Simulation summary

an intermediate of the gas-phase ligand exchange Co(acac)2 + SiH2I2 → Co(acac)I + SiH2IOC(CH3)(CHC(CH3)(O)) (quartet, with both the old and the new bonds; acac: acetylacetonate) was studied in ωB97M-V//ωB97X-D3(BJ) (remark: not checked against measurements), where its enthalpy minus the summed enthalpies of the isolated reactants, all at 298 K equals -1.2 kJ/mol. Within r2SCAN-D4//ωB97X-D3(BJ), the pre-reactive complex for the protonolysis reaction In(CH$_3$)$_2$Cl + HCl → In(CH$_3$)Cl$_2$ + CH$_4$ in the gas phase (S = 0) (remark: not checked against measurements) is found to have an enthalpy minus the summed enthalpies of the isolated reactants, all at 298 K of -36.3 kJ/mol. the pre-reactive complex for the protonolysis reaction WO(NH$_2$)$_2$Cl$_2$ + NH$_3$ → WO(NH$_2$)$_3$Cl + HCl in the gas phase (S = 0) was studied in PW6B95-D3(BJ)//ωB97X-D3(BJ) (remark: not checked against measurements), where its enthalpy minus the summed enthalpies of the isolated reactants, all at 298 K equals -68.5 kJ/mol. the pre-reactive complex for the protonolysis reaction Sc(CH$_3$O)Br$_2$ + CH$_3$OH → Sc(CH$_3$O)$_2$Br + HBr in the gas phase (S = 0) was studied in ωB97M-V//ωB97X-D3(BJ) (remark: not checked against measurements), where its enthalpy minus the summed enthalpies of the isolated reactants, all at 298 K equals -125.1 kJ/mol.